When NdHg(110) [Pm3̄m] on top of RuO₂(100) [P4₂/mnm] is calculated with r²SCAN+rVV10, the interfacial work of separation is 3.96 J/m^2, the shortest distance across the interface is 2.23 Å and the work function difference (NdHg minus RuO₂) is -2.37 eV.

We ran r²SCAN on crystalline Ni₃Nb/amorphous Al₂O₃, with 4.5 interfacial O atoms per nm² (remark: a learned potential made the glass; this method failed its lab check) and found that its effective metal work function is 4.653 eV.

When LaMg₂(100) [Fd3̄m] on top of BaAgP(101̄0) [P6₃/mmc] is calculated with r²SCAN+rVV10 (remark: this method failed a lab check: work of separation), the interfacial work of separation is 1.52 J/m^2.

When MoSi2 on H-terminated diamond(111) is calculated with r²SCAN, the interface energy per unit area is 1.37 J/m^2.

When the amorphous Nb₀.₇Tm₀.₃O₂.₂/Si heterojunction is calculated with dielectric-dependent PBE0 (remark: a learned potential made the glass; this method failed its lab check; 4f levels left out), the calculated Eg (insulator) is 5.432 eV.

We ran r²SCAN on substitutional Sc on the Ti site at the TiSi(111)/Si(001) interface (1.12×10¹⁴ per cm²) (remark: an idealized interface; this method failed its lab check) and found that its energy change on moving from the main interface site to an interstitial site in the bulk of silicon is 3.70 eV, its energy at the Ti site in the second atomic layer of TiSi relative to the main interface site is 0.00 eV, its ΔE vs. main interface site (Ti site, 3rd atomic layer of TiSi) is 0.54 eV and its energy change on moving the impurity from the main interface site to the Ti site in the bulk of TiSi is 0.70 eV.

We ran r²SCAN on B-doped WSi₂(110)/Si(001) interface (B on Si site) (1.12×10¹⁴ per cm²) (remark: the reference site may not be converged; an idealized interface; this method failed its lab check) and found that its segregation energy from bulk Si is -1.14 eV, its interfacial segregation energy relative to bulk WSi₂ is -1.70 eV and its site energy inside WSi₂ with respect to that inside Si is 0.55 eV.

We ran r²SCAN on Er₃Si₅/6H-SiC(0001) and found that its interface energy per unit area is 1.24 J/m^2.

When Ti₃Al(0001) [P6₃/mmc]/BaTe(100) [Fm3̄m] is calculated with r²SCAN+rVV10 with HSE06 band edges (remark: this method failed a lab check: a barrier's change between two metals on one substrate), the Schottky barrier height for electrons is 0.04 eV and the Schottky barrier height for holes is 2.00 eV.

We ran r²SCAN+rVV10 on BaAgP(0001) [P6₃/mmc] on top of Cu₂HgSiSe₄(010) [Pmn2₁] and found that its interfacial work of separation is 0.66 J/m^2, its shortest distance across the interface is 3.21 Å and its interface dipole potential is -2.94 eV.

We ran r²SCAN+rVV10 with HSE06 band edges on Pd₇Se₄(010) [P2₁2₁2]/BaMg₂P₂(101̄1) [P3̄m1] (remark: this method failed a lab check: a barrier's change between two metals on one substrate) and found that its Schottky barrier height for electrons is 1.11 eV and its Schottky barrier height for holes is 0.65 eV.

When a film of IrF₃(0001) [R3̄c] on BAs(110) [F4̄3m] is calculated with r²SCAN+rVV10 with HSE06 band edges, the valence band offset (IrF₃ relative to BAs) is -0.86 eV and the conduction band offset (IrF₃ relative to BAs) is 0.62 eV.